Calculated properties

Q: What does r2SCAN + Landauer transport give for the C11b WSi2(110) / 4 atomic planes of bcc Ta(110) / C11b WSi2(110) junction (written from the bottom layer up, lattice-matched with 3:7:3 surface cells, strains up to 1.9%, close-packed rows misoriented by 6° at the lower interface and 6° at the upper) (remark: this method missed its lab check on sharp joins of pure metals; an idealized interface; sensitive to the cell, as the crystal has few channels)?
A: The specific resistance is 9.13 fΩ m², the mean electron reflection probability is 54.4 % and the Landauer conductance per area is 0.05961 ×10¹⁵ S/m².

Task: estimate the HSE06 hybrid DFT result for La at the Al position in α-Al$_{2}$O$_{3}$ (space group R-3c, No. 167) (charge +2, spin 1, about C1 symmetry, nucleus: Al with 6 O at 1.78 to 2.07 Å, 2.0 Å from the atom with the most spin, mean of 2 alike) (remark: the isotropic part lacks core polarization).
Answer: isotropic ²⁷Al hyperfine coupling a -6.52 MHz and axial ²⁷Al hyperfine coupling b (A∥ = a + 2b) -0.30 MHz

Task: estimate the ωB97M-V//r2SCAN+rVV10 result for the reaction SiH2CH3* + H* → SiH2* + CH4(g) (elimination from an adsorbed fragment; the group's CH3 leaves with the other site's H) at neighbouring atoms of two dimers in one row (Ge-SiH2CH3 and Ge-H) on otherwise H-covered Si(001)-2×1 (2.36 nm² cell) (remark: not checked against measurements; the path's product lies well above the lowest).
Answer: reaction energy (to the separated products) 2.32 eV, reaction energy (to the adsorbed products, before desorption) 2.13 eV and desorption energy of the gaseous product 0.19 eV

Task: estimate the r2SCAN+rVV10 result for one HCl molecule on free-standing monolayer h-BN with a four-atom hole (one N and its three neighbours) whose 6 rim atoms are replaced by O (in its physisorption well).
Answer: distance of its centre of mass from the sheet's mid-plane 2.41 Å, lateral distance of its centre of mass from the defect's centre 0.28 Å, angle between the line from the molecule's Cl to its H and the normal that points away from the sheet 161 degrees, Bader charge of the molecule -0.01 e, shortest distance from the molecule's H to the sheet's O 2.33 Å and shortest distance from the molecule's Cl to the sheet's O 3.36 Å

Q: What does r2SCAN meta-GGA give for an O atom (bonded to 3 In and 1 Ga; 2.62 Å from the defect) at interstitial H (charge -1; as H on metal; nearest metals Zn at 1.6 Å, Zn at 1.8 Å, In at 2.7 Å, In at 2.7 Å and Zn at 3.2 Å) in a-InGaZnO$_{4}$ (remark: such values missed their lab check; a learned potential made the glass; usually not the lowest form at this charge; includes a lasting rearrangement of the glass)?
A: The quadrupole coupling C_Q of ¹⁷O is -2.89 MHz and the field-gradient asymmetry η is 0.12.

Task: estimate the rev-vdW-DF2 result for decomposition of adsorbed CH$_{2}$C(C)CC to adsorbed CH$_{2}$CCC and adsorbed atomic carbon on the Ru(0001) surface (remark: this method missed its lab check).
Answer: activation barrier from the adsorbed reactant 1.26 eV

Q: What does HSE06 on r2SCAN+rVV10 geometries give for wurtzite GaN with Sc on 33.3% of the cation sites, with the dopants filling adjacent basal planes in turn (stress-free, Ga32Sc16N48 cell, uniform polarization reversal through the layered hexagonal structure) (remark: not checked against measurements)?
A: The switching barrier is 236.4 meV per formula unit.

Task: estimate the HSE06 hybrid DFT result for Cl at the N position in wurtzite AlN (space group P6$_{3}$mc, No. 186) (remark: this charge state isn't settled).
Answer: distance from the Cl atom to its nearest neighbour, Al (charge +2) 2.28 Å, displacement of the Cl atom from the lattice site (charge +2) 0.07 Å, distance from the Cl atom to its nearest neighbour, Al (charge 0) 2.15 Å, displacement of the Cl atom from the lattice site (charge 0) 0.72 Å, distance from the Cl atom to its nearest neighbour, Al (charge -1) 2.12 Å and displacement of the Cl atom from the lattice site (charge -1) 0.76 Å